Calculated properties

With r2SCAN, we obtain for Mo migration by the vacancy mechanism in Re (space group P63/mmc) (on Re's site, paired with a vacancy of Re) (remark: not checked against measurements) a barrier to migration parallel to the (001) plane of 1.62 eV, an upper bound on the 3D migration barrier of 1.69 eV, a peak energy of the highest impurity–vacancy exchange step, measured from the most strongly bound impurity–vacancy pair of 0.75 eV and a solute–vacancy binding energy (positive = attractive) of 0.14 eV.
With HSE06, we obtain for a vacancy of Zn next to a vacancy of Zn in zinc-blende ZnS (space group F-43m) (in its lowest form at each charge) (remark: the pair may not be bound; not checked against measurements) a (dE_f/dε_∥)_min over orientations, (001) biaxial strain, tension positive, q = -3, E_F = E_VBM of 39 meV/%, a max. slope of formation energy vs. (001) biaxial tensile strain across orientational variants of the defect, q = -3, E_F = VBM of 50 meV/%, a strain derivative of the defect formation energy for uniaxial stress along [110] (tensile strain positive), charge state -3, E_F at the VBM, minimum over defect orientations of 10 meV/% and a maximum strain derivative of the defect formation energy over orientations, uniaxial tension along [110], charge state -3, Fermi level at the VBM of 41 meV/%.
Calculations on Cd on Sn's site in free-standing monolayer 1T-SnS2 with r2SCAN+rVV10 (remark: one charge is never the lowest in HSE06 (negative U); such values missed their lab check) yield a transition level ε(0/−) measured from the VBM of 1.07 eV, a transition level ε(0/−) measured down from the CBM of 0.88 eV, a (0/-1) charge transition level relative to the vacuum level of -6.04 eV, a transition level ε(−/2−) measured from the VBM of 1.69 eV, a transition level ε(−/2−) measured down from the CBM of 0.26 eV and a (-1/-2) charge transition level relative to the vacuum level of -5.42 eV.
Calculations on the reaction Ru(tmm)(CO)3 → Ru(tmm)(CO)2* + CO (Ru(tmm)(CO)3 = tricarbonyl(trimethylenemethane)ruthenium) at a full inhibitor layer of acetic acid (bound by AcOH + OH* → C2H3O2* + H2O; 3.4 per nm²), less one molecule per cell, on amorphous WO3 with 4.1 × 10¹⁴ OH/cm² (model of W native oxide) (1.46 nm² supercell) with optB88-vdW//r2SCAN+rVV10 (remark: not checked against measurements; one patch of a glass that a learned potential made; the separated products may be too high) yield an E(separated products) − E(separated reactants) of 0.72 eV.
Calculations on a Ga atom (with a share of the trapped electrons; neighbours O at 1.85, 1.87 and 1.95 Å; nearest metal In at 2.56 Å; 1.63 Å from the defect) at an O vacancy (charge 0; the missing O was bonded to 1 In, 2 Ga and 1 Zn; nearest metals Ga at 1.6 Å, In at 1.7 Å, Ga at 2.1 Å, Zn at 2.5 Å and Zn at 3.6 Å) in amorphous In-Ga-Zn oxide (In:Ga:Zn = 1:2:1) with LAK on r2SCAN geometries (remark: such values missed their lab check; a learned potential made the glass) yield a nuclear quadrupole coupling constant C_Q of ⁷¹Ga of 26.8 MHz and a quadrupole asymmetry parameter η of 0.52.
Calculations on H2 adsorbed on a full inhibitor layer of HCOOH (bound by HCOOH + OH* → CHO2* + H2O; 1.4 per nm²) on SiOCH, modeled as methylated amorphous SiO2 with 2.8 Si-CH3 and 1.4 OH per nm² (at a gas pressure of 10 Pa, in a 1.45 nm² simulation cell) with transition-state theory on rev-vdW-DF2//r2SCAN+rVV10 (remark: r2SCAN+rVV10 missed its lab check on layers' densities and losses; one patch of a glass that a learned potential made; the slab may have a lower form) yield a log10 of the equilibrium fractional coverage of the molecular (non-dissociated) precursor state at 250 °C, ignoring its reactions of -6.9.
Calculations on Fe (space group #229) (under (001)[100] shear, all other stress components relaxed) with r2SCAN (remark: not checked against measurements; functionals differ widely for this metal) yield a shear strain (engineering) at peak stress of 14 %.
Calculations on Si3N4 (space group #176) (isostructural with β-Si3N4, [0001] tensile strain under uniaxial stress conditions) with r2SCAN yield a d(Si–N) of the most stretched bond at tensile strain ε = 12.5% of 1.842 Å, a d(Si–N) of the most stretched bond at tensile strain ε = 15% of 1.865 Å, a d(Si–N) of the most stretched bond at tensile strain ε = 17.5% of 1.888 Å, a d(Si–N) of the most stretched bond at tensile strain ε = 20% of 1.911 Å, a d(Si–N) of the most stretched bond at tensile strain ε = 22.5% of 1.930 Å and a d(Si–N) of the most stretched bond at tensile strain ε = 25% of 1.949 Å.
Calculations on the elementary step cyclo[CCCH2CHCHCCH2CH]* → cyclo[CCCH2CHCHCCHCH]* + H* on the Rh(111) surface with rev-vdW-DF2 (remark: not checked against measurements) yield a reaction energy at infinite separation of the adsorbed species of -0.29 eV.
With PBEsol + Boltzmann transport with a constant mean free path, we obtain for Pt5InAs (space group #123) (r2SCAN-relaxed structure) (remark: not checked against measurements) a transverse orbital magnetoresistance Δρ/ρ at Bλ = 100 T nm (averaged over three axes) of 1.6 %, a transverse orbital magnetoresistance Δρ/ρ at Bλ = 1000 T nm (averaged over three axes) of 47 %, a relative resistivity change from orbital motion in a longitudinal magnetic field, averaged over three axes at Bℓ = 100 T nm of 0.42 % and a relative resistivity change from orbital motion in a longitudinal magnetic field, averaged over three axes at Bℓ = 1000 T nm of 12 %.
With harmonic transition-state theory on RPBE//rev-vdW-DF2, we obtain for the reaction CH3N* → CH2N* + H* on Mo(111) a 200 °C forward rate constant, log10(k/s⁻¹) of 8.0, a 300 °C forward rate constant, log10(k/s⁻¹) of 8.7, a 400 °C forward rate constant, log10(k/s⁻¹) of 9.2 and a log10 of the reverse rate constant in s⁻¹ at 300 °C, per site at unit coverages of 6.3.
With LAK on r2SCAN geometries, we obtain for an O atom (bonded to 4 In; 3.74 Å from the defect) at an O vacancy (charge +2; the missing O was bonded to 4 In; nearest metals In at 2.0 Å, In at 2.4 Å, In at 2.5 Å, In at 2.7 Å and In at 3.2 Å) in amorphous In2O3 (remark: such values missed their lab check; a learned potential made the glass; includes a lasting rearrangement of the glass) a ¹⁷O NMR quadrupolar coupling parameter C_Q of 4.89 MHz.